| Crystal | System | Method | Remark | Result |
|---|---|---|---|---|
| CoSi2(111) (bare, Si-Co-Si termination) | C atom (bonded to 3 H and N; one of 4 alike) of intact adsorbed Zr(NEtMe)4, adsorbate coverage of 0.91 per nm² | RPBE ΔSCF on r2SCAN+rVV10 geometries | not checked against measurements | core-level C 1s binding-energy shift (relative to C bonded to 3 H and N in gaseous Zr(NEtMe)4, a mean over 4 such atoms, after adding the adsorbate-free surface's work function) -0.24 eV |
| the intermediate in the aqueous cleavage of the Si-O bond of SiH3-OH by acid hydrolysis with H3O⁺ | 3 further explicit waters, etchant at 1 mol/L, associative path; at this point: adduct | B3LYP-D4/C-PCM | - | Si-O distance (bond to the leaving group) 2.222 Å |
| Al(CH3)3(ads) on Cl-precovered Mo(110) with an Cl areal density of 5.3 × 10^14 cm⁻² | 1.12 nm² of surface per periodic cell | rev-vdW-DF2 | this method missed its lab check on clean surfaces; an adsorbed state may be short-lived | adsorption energy (negative if bound) -1.17 eV; change in adsorption energy from the clean surface (positive if weaker) 0.68 eV |
| 4H-SiC | scandium–titanium defect pair (ScSi–TiSi), 4H polytype, charge 0, spin 1/2, on the quasi-cubic site of Si and the quasi-cubic site of Si, about C1 symmetry, nucleus: Sc with 4 C at 2.08 to 2.17 Å, part of the defect, 2.17 Å from the atom with the most spin | PBEsol on HSE06 geometries | not checked against measurements | quadrupole coupling eQVzz/h of ⁴⁵Sc -9.24 MHz |